We ran PW91 on Zr₄O₇Te (Pmm2, no. 25) (remark: doubtful: it includes the strain energy of another functional's geometry) and found that its enthalpy of formation is -3.07 eV per atom.